DFT results

With HSE06, we obtain for In_i point defect near the interface of a-HfO2 on a-In3GaZn2O8 (in a-HfO2, 0.5 Å from interface 1, nearest neighbours 5 O (q = +3) and 5 O + 1 Zn (q = +1)) (remark: one site in one model; shallow levels aren't counted; includes a wider rearrangement of the stack; the defect moves or rebonds away from this site) a charge state stable throughout the band gap of amorphous In3GaZn2O8 of 3 e.